Formula & System & Theory & Te self-force constant (same in all directions) [eV/Å²] \\
\hline
zinc-blende GaSb & tellurium atom occupying an antimony lattice site (Te_Sb), q = +1 & DFT-HSE06 & 6.8 \\